First-principles data

Task: estimate the r2SCAN result for triclinic SrAs2S4 (P1, triclinic).
Answer: cell volume per atom 26.4 Å³ per atom